DFT results

Crystal; Space group; Case; Method; Remark; Result
Zn5MgS3Se3; Cm; Al_Zn center (site 4 of 5), 1 out of 15; r²SCAN+D3(BJ)-ATM; -; "computed largest gap near EF 2.482 eV; computed E_LUMO − E_HOMO 0.000 eV"
sodium bismuth titanate (NaBiTi2O6); R3; -; r²SCAN; -; "lattice parameter along the a axis 5.465 angstrom; lattice constant c 13.62 angstrom"
Ba2CaSnSe4; P2/m; Ag substituting for Sn, 1 in 4; PBEsol; doubtful; "total spin moment per cell 0.000 μB; highest spin moment of any atom 0.000 μB"
Sn4Pb4Se3Te5; Cm; -; r²SCAN; -; "lattice parameter along the a axis 15.45 angstrom; b 8.921 angstrom; lattice constant c 7.854 angstrom; conventional unit-cell parameter β 109.4 °"
intermetallic Mn2FeAl3; P4/mmm; (101) slab, 10.8 Å slab; SevenNet-0 (machine-learned potential); -; specific surface energy 1.9 J/m²
Ga4AsSb3; Cm; neutral V_As center (site 1 of 2), relative to the pure elements, supercell of 32 atoms; r²SCAN; -; defect formation energy 3.3 eV
BiNO4; Aem2; 2D form, 1-layer; r²SCAN+D3(BJ)-ATM; -; E_vac − E_VBM 8.6 eV
Zn2SiF8; C2/m; -; AM05; -; conduction-band effective mass 0.51 m0